Relaxed structures from a DFT study of O on P's site at the In core of the 90° Shockley partial in InP (F-43m)

They can include metastable forms and reference structures, such as a clean host or a free molecule. Learned potentials proposed many of the starting structures, and made any amorphous part.

The defect in the dipole's cell (In288OP287, charge -1), relaxed in r2SCAN:
576
Lattice="20.4103 -20.5032 0.021 22.9027 20.5032 -0.0398 0 0 16.707" pbc="T T T"
P 16.284 -14.093 0.017
In 18.701 -13.241 0.015
P 11.416 -10.663 0.028
P 18.677 -10.679 0.01
In 21.09 -9.827 0.007
P 21.138 -7.267 0.005
In 8.947 -6.35 0.015
In 23.548 -6.405 0.002
In 30.698 -6.437 0.012
P 30.763 -3.882 -0.006
P 37.683 -3.916 0
P 8.847 -3.786 0.004
P 23.691 -3.845 -0.005
In 3.968 -2.978 0.013
In 18.93 -2.989 -0.001
In 1.131 0.428 0.008
In 8.167 0.409 0.011
P 36.883 2.938 0.003
P 22.063 2.987 -0.013
In 39.293 3.846 -0.014
In 17.359 3.9 -0.01
In 24.486 3.863 -0.017
P 17.435 6.442 -0.001
P 24.597 6.42 -0.009
P 31.882 6.363 0.035
In 19.83 7.284 -0.008
In 27.022 7.266 -0.003
In 34.307 7.25 0
P 12.651 9.801 -0.017
P 19.839 9.834 -0.002
P 27.053 9.831 -0.007
In 15.047 10.639 0.026
In 22.236 10.694 -0.011
In 29.473 10.691 0.006
P 22.184 13.251 -0.015
P 29.44 13.258 -0.012
In 17.387 14.044 -0.006
In 24.588 14.105 -0.018
P 24.462 16.662 -0.031
In 19.629 17.5 -0.023
P 3.559 -0.437 0.064
In 31.879 3.776 0.097
P 15.004 13.18 0.073
In 33.157 -3.053 0.239
In 14.539 0.591 0.193
P 33.906 -0.62 0.849
In 12.044 0.596 1.442
P 35.99 -0.59 1.81
P 12.746 -3.71 1.922
In 12.668 -6.293 2.029
P 30.023 -0.492 1.99
In 25.376 0.443 1.991
P 11.418 3.035 2.024
In 6.767 3.891 1.997
In 9.072 7.3 2.037
P 22.861 20.062 2.049
P 17.652 -17.506 2.098
In 20.065 -16.655 2.09
P 19.929 -14.099 2.094
P 27.099 -14.069 2.06
In 15.031 -13.27 2.108
In 22.334 -13.252 2.088
P 15.039 -10.686 2.1
P 22.296 -10.695 2.086
P 29.454 -10.669 2.077
In 31.866 -9.884 2.086
In 10.211 -9.755 2.117
In 17.465 -9.827 2.102
In 24.7 -9.847 2.077
P 31.85 -7.354 2.084
P 17.517 -7.258 2.104
P 24.727 -7.289 2.08
P 10.226 -7.163 2.103
In 19.945 -6.408 2.096
In 27.121 -6.421 2.08
P 27.221 -3.867 2.07
P 5.227 -3.81 2.113
P 20.096 -3.847 2.1
In 36.517 -3.091 2.105
In 22.523 -2.974 2.082
In 29.619 -3.03 2.077
In 7.649 -2.911 2.143
In 15.274 -2.927 2.058
P 15.895 -0.438 2.115
P 22.93 -0.432 2.061
In 4.795 0.429 2.135
In 18.269 0.426 2.105
In 40.859 0.443 2.059
P 4.41 2.974 2.067
P 18.492 2.984 2.078
P 25.701 2.991 2.061
In 35.556 3.711 2.099
In 28.165 3.819 2.066
In 13.781 3.946 2.051
In 20.89 3.854 2.079
P 35.511 6.319 2.077
P 21.001 6.411 2.082
P 28.242 6.392 2.078
P 13.842 6.477 2.082
In 30.678 7.242 2.127
In 16.248 7.269 2.09
In 23.404 7.28 2.081
P 16.247 9.811 2.108
P 23.435 9.84 2.081
P 30.703 9.829 2.095
In 18.637 10.671 2.089
In 25.847 10.699 2.081
P 18.584 13.22 2.089
P 25.812 13.262 2.075
In 20.97 14.091 2.076
In 28.227 14.131 2.081
P 20.841 16.644 2.061
In 23.225 17.513 2.055
In 34.231 -6.515 2.207
P 7.249 -0.366 2.239
P 33.04 2.877 2.234
P 34.168 -3.987 2.358
In 32.355 0.392 2.611
P 12.306 -0.417 3.835
In 28.825 0.424 4.033
In 37.142 0.42 3.997
P 30.643 -4.063 4.149
In 11.637 -2.884 4.085
P 26.432 -0.44 4.13
P 39.625 -0.436 4.101
P 14.914 2.973 4.123
P 7.869 3.113 4.146
In 39.313 3.838 4.148
In 10.259 3.945 4.12
P 10.263 6.484 4.12
P 24.44 16.651 4.149
In 19.65 17.531 4.146
P 21.249 -17.52 4.191
In 23.645 -16.662 4.19
P 16.292 -14.101 4.188
P 23.52 -14.111 4.183
In 18.711 -13.253 4.185
In 25.913 -13.262 4.173
P 11.417 -10.668 4.199
P 18.688 -10.69 4.182
P 25.866 -10.713 4.174
In 28.256 -9.864 4.169
In 13.831 -9.766 4.175
In 21.102 -9.84 4.178
P 21.145 -7.281 4.176
P 28.252 -7.327 4.17
P 13.857 -7.177 4.151
In 30.665 -6.58 4.176
In 16.308 -6.364 4.185
In 23.554 -6.422 4.171
In 9.026 -6.232 4.198
P 23.687 -3.863 4.166
P 37.709 -3.892 4.2
P 16.424 -3.798 4.191
P 9.062 -3.623 4.203
In 3.939 -2.99 4.191
In 18.893 -2.966 4.179
In 26.09 -2.986 4.158
P 3.548 -0.445 4.177
P 19.341 -0.433 4.237
In 1.141 0.431 4.162
In 14.701 0.401 4.19
In 21.775 0.435 4.177
P 29.356 2.948 4.177
P 22.07 2.987 4.166
P 36.88 2.974 4.169
In 17.305 3.833 4.163
In 24.496 3.854 4.153
P 17.407 6.39 4.177
P 24.611 6.419 4.163
P 31.878 6.357 4.236
In 34.309 7.24 4.167
In 12.659 7.298 4.168
In 19.803 7.253 4.17
In 27.034 7.279 4.162
P 12.646 9.832 4.17
P 19.827 9.808 4.173
P 27.077 9.851 4.164
In 15.056 10.626 4.203
In 22.223 10.68 4.17
In 29.5 10.735 4.175
P 15.027 13.16 4.249
P 22.173 13.237 4.165
P 29.506 13.32 4.162
In 17.393 14.061 4.183
In 24.574 14.095 4.16
In 31.861 3.768 4.316
In 32.938 -3.11 4.439
In 8.361 0.596 4.374
P 32.252 -0.633 5.082
In 10.84 0.585 5.642
P 30.176 -0.634 5.938
P 36.144 -0.483 6.145
In 29.587 -3.123 6.225
In 40.854 0.434 6.181
In 25.342 0.458 6.245
P 11.427 3.034 6.178
In 13.815 3.865 6.225
In 28.131 3.855 6.239
P 13.836 6.417 6.237
In 9.076 7.286 6.219
P 25.802 13.244 6.246
In 28.214 14.109 6.244
P 20.843 16.653 6.239
In 23.23 17.524 6.24
P 22.885 20.075 6.22
P 17.638 -17.512 6.286
In 20.057 -16.664 6.294
P 19.921 -14.106 6.281
P 27.098 -14.075 6.282
In 22.328 -13.259 6.278
In 15.073 -13.224 6.274
P 15.054 -10.652 6.26
P 22.289 -10.701 6.274
P 29.456 -10.676 6.258
In 24.693 -9.855 6.271
In 31.86 -9.866 6.282
In 10.213 -9.758 6.287
In 17.48 -9.816 6.265
P 17.529 -7.255 6.257
P 24.715 -7.298 6.266
P 31.848 -7.332 6.288
P 10.224 -7.165 6.288
In 19.954 -6.408 6.26
In 27.111 -6.448 6.261
In 12.667 -6.299 6.265
P 20.1 -3.852 6.254
P 27.19 -3.898 6.256
P 5.203 -3.838 6.27
P 12.736 -3.713 6.267
In 22.526 -2.983 6.253
In 36.506 -3.025 6.27
In 7.613 -2.916 6.272
In 15.241 -2.911 6.303
P 6.993 -0.424 6.308
P 22.932 -0.442 6.261
In 4.624 0.423 6.303
In 18.1 0.432 6.31
P 4.398 2.981 6.275
P 18.459 2.978 6.265
P 25.683 3.003 6.25
In 20.873 3.839 6.252
In 35.643 3.843 6.28
In 6.765 3.883 6.301
P 20.992 6.4 6.258
P 28.231 6.419 6.259
P 35.558 6.41 6.258
In 16.232 7.252 6.266
In 23.4 7.266 6.25
In 30.667 7.268 6.302
P 16.243 9.797 6.289
P 23.431 9.827 6.255
P 30.699 9.847 6.271
In 18.636 10.656 6.262
In 25.843 10.683 6.252
P 18.592 13.206 6.262
In 20.972 14.097 6.253
In 34.241 -6.513 6.351
P 34.188 -3.977 6.449
P 15.634 -0.371 6.421
P 33.222 2.94 6.409
In 33.825 0.445 6.796
P 10.563 -0.445 8.013
In 29.117 0.432 8.166
In 37.35 0.396 8.2
In 28.278 -9.818 8.341
P 13.891 -7.223 8.331
In 23.548 -6.405 8.349
P 30.774 -3.874 8.349
P 37.687 -3.922 8.35
P 16.48 -3.841 8.345
P 23.691 -3.845 8.345
In 18.927 -2.988 8.35
In 26.097 -2.958 8.336
In 11.267 -2.911 8.259
P 19.339 -0.452 8.35
P 26.62 -0.432 8.258
P 39.749 -0.449 8.299
In 21.75 0.437 8.331
P 22.06 2.986 8.342
P 29.392 2.977 8.302
In 39.295 3.849 8.334
In 10.29 3.903 8.265
In 24.484 3.862 8.337
P 10.257 6.446 8.301
P 24.596 6.42 8.345
In 12.658 7.256 8.32
In 19.826 7.282 8.349
In 34.307 7.254 8.35
P 12.65 9.793 8.334
P 27.052 9.831 8.347
In 22.235 10.693 8.345
P 22.184 13.249 8.342
P 29.438 13.257 8.342
In 17.389 14.037 8.346
In 24.588 14.105 8.338
P 24.463 16.661 8.328
In 19.632 17.498 8.328
P 21.28 -17.514 8.393
In 23.687 -16.658 8.411
P 16.285 -14.091 8.368
P 23.529 -14.106 8.376
In 25.921 -13.252 8.376
In 18.702 -13.24 8.365
P 11.416 -10.66 8.379
P 18.677 -10.678 8.36
P 25.889 -10.694 8.366
In 13.842 -9.797 8.356
In 21.091 -9.827 8.356
P 21.138 -7.267 8.354
P 28.301 -7.27 8.35
In 16.333 -6.396 8.351
In 30.703 -6.431 8.367
In 8.944 -6.349 8.38
P 8.841 -3.786 8.39
In 3.969 -2.976 8.371
P 3.548 -0.437 8.433
In 1.125 0.43 8.38
In 8.183 0.407 8.38
P 36.885 2.94 8.353
P 7.942 2.981 8.414
P 14.956 3.117 8.361
In 31.879 3.777 8.447
In 17.345 3.901 8.358
P 17.43 6.442 8.359
P 31.883 6.365 8.386
In 27.021 7.266 8.351
P 19.837 9.833 8.355
In 15.045 10.634 8.376
In 29.472 10.691 8.362
P 15.005 13.177 8.426
In 33.173 -3.061 8.598
In 14.528 0.602 8.556
P 33.922 -0.615 9.211
In 12.027 0.592 9.801
P 35.996 -0.607 10.135
P 12.749 -3.708 10.287
P 30.028 -0.49 10.338
In 25.376 0.443 10.341
P 15.037 -10.685 10.45
P 22.288 -10.685 10.443
P 29.453 -10.67 10.428
In 31.866 -9.892 10.437
In 24.687 -9.825 10.436
P 31.848 -7.361 10.438
P 24.723 -7.272 10.436
In 19.944 -6.408 10.445
In 27.121 -6.417 10.433
In 12.672 -6.292 10.389
P 27.223 -3.863 10.422
P 20.096 -3.848 10.449
In 22.522 -2.973 10.43
In 29.621 -3.027 10.43
In 15.277 -2.933 10.413
P 22.93 -0.432 10.411
In 40.842 0.441 10.415
P 11.339 3.018 10.391
P 18.489 2.98 10.437
P 25.703 2.991 10.412
In 35.548 3.713 10.443
In 28.166 3.82 10.417
In 13.726 3.934 10.436
In 20.889 3.852 10.435
P 35.509 6.32 10.426
P 21.001 6.409 10.437
P 28.242 6.393 10.431
P 13.82 6.463 10.435
In 9.07 7.304 10.374
In 16.232 7.258 10.447
In 23.405 7.281 10.436
P 23.438 9.842 10.435
P 30.704 9.83 10.449
In 18.628 10.663 10.445
In 25.851 10.705 10.435
P 18.578 13.213 10.445
P 25.821 13.271 10.429
In 20.965 14.085 10.431
In 28.237 14.147 10.434
P 20.834 16.639 10.417
In 23.219 17.507 10.41
P 22.841 20.054 10.408
P 17.631 -17.509 10.456
In 20.036 -16.65 10.455
P 19.916 -14.095 10.453
P 27.122 -14.119 10.473
In 15.028 -13.268 10.457
In 22.317 -13.24 10.451
In 10.214 -9.758 10.472
In 17.463 -9.826 10.451
P 17.517 -7.258 10.453
P 10.231 -7.167 10.459
P 5.243 -3.786 10.471
In 36.516 -3.113 10.455
In 7.66 -2.861 10.531
P 15.869 -0.439 10.483
In 4.768 0.426 10.502
In 18.251 0.424 10.467
P 4.492 2.983 10.504
In 30.679 7.243 10.479
P 16.236 9.8 10.463
In 34.23 -6.525 10.56
P 7.244 -0.284 10.635
P 33.037 2.878 10.584
In 6.887 3.835 10.597
P 34.166 -3.995 10.719
In 32.357 0.392 10.97
P 12.248 -0.402 12.214
In 11.638 -2.886 12.45
P 39.588 -0.442 12.446
In 28.828 0.423 12.383
In 37.104 0.417 12.362
P 21.229 -17.524 12.544
In 23.612 -16.656 12.546
P 16.279 -14.103 12.541
P 23.511 -14.104 12.537
In 18.695 -13.248 12.539
In 25.899 -13.236 12.523
P 18.678 -10.687 12.535
P 25.857 -10.695 12.527
In 28.253 -9.862 12.519
In 13.833 -9.77 12.529
In 21.09 -9.832 12.532
P 21.14 -7.274 12.529
P 28.25 -7.327 12.522
P 13.861 -7.182 12.506
In 30.664 -6.582 12.529
In 16.312 -6.369 12.538
In 23.546 -6.408 12.523
P 30.639 -4.065 12.502
P 23.684 -3.853 12.517
P 16.431 -3.805 12.543
In 3.93 -2.997 12.544
In 18.899 -2.971 12.532
In 26.09 -2.984 12.509
P 3.522 -0.459 12.531
P 26.434 -0.438 12.48
In 1.119 0.424 12.518
In 21.777 0.433 12.528
P 29.356 2.947 12.529
P 14.898 2.971 12.484
P 22.077 2.985 12.517
P 36.858 2.97 12.518
O 7.909 3.24 12.515
In 17.297 3.829 12.516
In 39.289 3.836 12.5
In 10.096 3.879 12.459
In 24.501 3.854 12.505
P 10.197 6.427 12.468
P 17.401 6.386 12.531
P 24.614 6.419 12.516
In 12.617 7.247 12.519
In 19.8 7.249 12.523
In 34.309 7.236 12.52
In 27.036 7.281 12.516
P 12.62 9.791 12.523
P 19.824 9.805 12.527
P 27.08 9.854 12.518
In 22.221 10.677 12.523
In 29.502 10.737 12.529
P 22.171 13.233 12.519
P 29.509 13.324 12.516
In 17.381 14.047 12.538
In 24.573 14.09 12.514
P 24.433 16.644 12.503
In 19.635 17.523 12.498
P 11.419 -10.674 12.552
In 9.029 -6.24 12.551
P 37.696 -3.903 12.558
P 9.073 -3.627 12.561
P 19.344 -0.438 12.587
In 14.669 0.401 12.556
P 31.878 6.357 12.588
In 15.033 10.601 12.557
P 15.015 13.139 12.603
In 8.387 0.837 12.697
In 31.86 3.769 12.668
In 32.932 -3.109 12.798
P 32.242 -0.633 13.437
In 10.887 0.692 14.041
P 30.166 -0.638 14.295
In 6.865 3.835 14.426
P 36.123 -0.485 14.513
In 40.826 0.428 14.531
P 11.384 3.135 14.521
P 17.612 -17.518 14.632
In 20.023 -16.663 14.635
P 19.906 -14.104 14.63
P 27.119 -14.12 14.574
In 15.069 -13.227 14.631
In 22.31 -13.25 14.624
P 15.053 -10.656 14.615
P 22.279 -10.693 14.624
P 29.452 -10.674 14.609
In 31.859 -9.871 14.636
In 10.217 -9.765 14.64
In 17.478 -9.817 14.622
In 24.678 -9.835 14.617
P 17.53 -7.256 14.613
P 24.707 -7.284 14.617
P 31.845 -7.338 14.64
P 10.23 -7.172 14.637
In 19.954 -6.407 14.617
In 27.108 -6.448 14.614
In 12.672 -6.305 14.619
P 20.103 -3.852 14.61
P 27.184 -3.899 14.609
P 5.215 -3.822 14.62
P 12.747 -3.717 14.619
In 29.581 -3.128 14.579
In 22.528 -2.981 14.609
In 36.496 -3.026 14.628
In 7.62 -2.88 14.599
P 7.026 -0.365 14.589
P 22.939 -0.442 14.612
In 4.628 0.405 14.636
In 25.348 0.458 14.597
P 4.471 2.972 14.551
P 18.469 2.974 14.607
P 25.686 3.003 14.603
In 20.882 3.838 14.601
In 35.635 3.837 14.639
In 13.81 3.895 14.572
In 28.134 3.854 14.592
P 13.831 6.437 14.593
P 20.996 6.4 14.609
P 28.233 6.418 14.612
P 35.555 6.405 14.614
In 9.073 7.295 14.576
In 16.234 7.258 14.619
In 23.403 7.268 14.602
P 16.239 9.8 14.643
P 23.435 9.829 14.607
P 30.7 9.846 14.623
In 18.633 10.657 14.615
In 25.847 10.688 14.606
P 18.587 13.206 14.617
P 25.809 13.251 14.599
In 20.968 14.096 14.605
In 28.223 14.121 14.598
P 20.834 16.652 14.591
In 23.221 17.52 14.591
P 22.861 20.069 14.571
In 34.237 -6.517 14.705
In 15.253 -2.919 14.656
In 18.106 0.429 14.659
In 30.668 7.267 14.656
P 34.18 -3.983 14.804
P 15.64 -0.379 14.766
P 33.214 2.94 14.762
In 33.794 0.442 15.164
P 10.552 -0.428 16.349
In 29.118 0.431 16.523
In 11.272 -2.904 16.596
P 26.622 -0.433 16.614
In 37.337 0.39 16.573
P 7.946 2.983 16.591
P 21.276 -17.517 16.701
In 23.683 -16.665 16.683
P 23.528 -14.111 16.699
In 25.918 -13.252 16.674
P 25.887 -10.696 16.686
In 13.842 -9.802 16.712
In 28.276 -9.822 16.698
P 28.297 -7.274 16.702
P 13.894 -7.228 16.685
In 16.335 -6.398 16.707
P 16.484 -3.843 16.703
In 26.098 -2.959 16.692
P 19.35 -0.453 16.696
P 39.742 -0.448 16.659
In 21.758 0.437 16.682
P 29.392 2.976 16.658
P 14.975 3.108 16.681
In 10.289 3.927 16.666
P 10.256 6.465 16.66
In 12.661 7.266 16.687
